Calculated properties

formula	system	functional	remark	result
(2×1) Si(100) with one chlorine atom chemisorbed on each atom of the surface dimers	etch step (*Si)2(*SiCl)SiCl + H2O(g) → (*Si)2(*SiCl)Si(OH) + HCl(g) (H2O replacing Cl), 1.18 nm² surface cell	r²SCAN+rVV10	its k-points omit Γ, so the gap may be too wide	slab HOMO energy vs. vacuum before the reaction step -6.21 eV; pre-reaction lowest unoccupied energy level of the slab with respect to vacuum -4.70 eV; highest occupied energy level of the slab relative to vacuum after the reaction step and removal of any gaseous product -6.02 eV
a-SiO<sub>2</sub> (4.1 OH/nm²)	inhibitor layer of pyrrole (bound by pyrrole + OH* → C4H4N* + H2O), grafting density 0.7 molecules/nm², 1.45 nm² simulation cell	r²SCAN+rVV10	one patch of a glass that a learned potential made; the slab has a lower form; this layer may not form	vacuum-aligned highest occupied level of the slab -6.21 eV; lowest unoccupied state of the slab, referenced to vacuum -2.11 eV
(0001)-oriented β-Si<sub>3</sub>N<sub>4</sub> covered by NH<sub>2</sub> and NH species at respective areal densities of 6.0 and 6.0 per nm²	etch step (*N)2(*NH)Si(OH) + HCl(g) → (*N)2SiCl(OH)···*NH2 (HCl adding across the Si-N back bond (to *NH)), 1.50 nm² surface cell	r²SCAN+rVV10	-	slab HOMO energy vs. vacuum before the reaction step -4.49 eV; pre-reaction lowest unoccupied energy level of the slab with respect to vacuum -0.58 eV